Calculated properties

Crystal; Symmetry; Theory; Result
NaCa2SnH; P4/mmm; r2SCAN+rVV10; "density 3.29 g/cm³; energy above competing phases 42 meV/atom; cohesive energy 2.86 eV/atom; states at Fermi level 0.12 per eV per atom"
hexagonal BaBe3O4; P-62c; r²SCAN; formation energy -2.94 eV/atom